| Crystal | System | Method | ⟨dNN⟩ [Å] | out-of-plane distance between the outermost atoms [Å] | Distance from a substituted site to the nearest host atom in the film [Å] |
|---|---|---|---|---|---|
| cadmium sulfide CdS | (11-20) surface slab, t ≈ 8 Å, outermost S atoms replaced with Se | DFT (PBE) | 2.554 | 6.954 | 2.589 |